Calculated properties

DFT (r2SCAN) gives RbICl6 (R-3m) a hole mass (harmonic mean over directions) of 0.654 m_e and a median energy of the optical transitions of 4.400 eV.